DFT results

trigonal Cu2 Ge2 La1 Y1 in P-3m1 was studied in HSE06, where its theoretical E_g equals 0.00 eV.
Within HSE06, monoclinic C3 S3 Ta4 Ti2 in C2/c is found to have a theoretical E_g of 0.00 eV.
orthorhombic As1 Ni1 O5 Zn1 in Pnma was studied in HSE06, where its theoretical E_g equals 1.88 eV.
Within HSE06, hexagonal Fe3 Nb2 Si1 in P63/mmc is found to have a theoretical E_g of 0.00 eV.
tetragonal F1 In1 O3 Ra2 in P4/nmm was studied in r2SCAN, where its theoretical E_g equals 2.44 eV.
Within HSE06, monoclinic Er1 In2 Se4 Sm1 in P2/m (remark: 4f levels left out) is found to have a theoretical E_g of 0.98 eV.
Y2PdGe3 in P6/mmm was studied in r2SCAN, where its theoretical E_g equals 0.00 eV. In the lab, Y2PdGe3 (AlB2-derived hexagonal, P6/mmm) shows a band gap of 0 eV (a metal, no gap).
Within HSE06, trigonal sodium hexachloromolybdate(III) in P-31c is found to have a theoretical E_g of 3.78 eV.
Within r2SCAN, Fe3Rh4Si in I4/mmm is found to have a theoretical E_g of 0.00 eV.
monoclinic Cu2 In1 S1 Se2 in Cc was studied in HSE06, where its theoretical E_g equals 0.00 eV.
Within HSE06, monoclinic Br8 La2 Na1 Rb1 in P2/m is found to have a theoretical E_g of 4.76 eV.
Within HSE06, orthorhombic Ca2 Cd2 K1 Sb3 in Pnma is found to have a theoretical E_g of 0.55 eV.
Within HSE06, SrZnP14 in Pnma is found to have a theoretical E_g of 1.80 eV.
monoclinic Rb2 Se6 U2 V1 in C2/m was studied in HSE06, where its theoretical E_g equals 1.67 eV.
α-lanthanum disulfide was studied in HSE06, where its theoretical E_g equals 1.33 eV.
Within HSE06, K2YPaS4 in P2/m is found to have a theoretical E_g of 0.00 eV.